Simulation summary

trigonal Cd₄Hg₂Se₃Te₃ (space group P3m1), neutral Te-on-Se antisite (TeSe) (site 1 of 3), 36-atom cell by SCAN0 -> calculated max. energy gap near EF 1.129 eV, calculated energy separation between the highest filled and lowest empty states 1.129 eV
trigonal Hf₃Zr₂S₆Se₄ (space group P3m1) by DD-RSH-CAM -> calculated max. energy gap near EF 1.132 eV, calculated energy separation between the highest filled and lowest empty states 1.132 eV
trigonal Mo₃S₅Se (space group P3m1), neutral Se-on-S antisite (SeS) (site 1 of 5), 36-atom cell by DFT-HSE06 -> calculated max. energy gap near EF 1.207 eV, calculated energy separation between the highest filled and lowest empty states 1.207 eV
FrRb2Au3 (space group P4/mmm) by GAM -> calculated max. energy gap near EF 0.459 eV, calculated energy separation between the highest filled and lowest empty states 0.459 eV